[GGA-PBE] Ga3AlAs4 (space group Pmm2), +2% biaxial strain in the (100) plane, other dimensions held: total energy per atom referenced to zero strain = 8.896 meV per atom, average in-plane stress (tensile positive) = 2.871 GPa
[GGA-PBE] Pb2TlCsF6 (space group R3, no. 146), ε_biax = -0.5% in the (0001) plane: total energy per atom referenced to zero strain = 0.233 meV per atom, average in-plane stress (tensile positive) = -0.225 GPa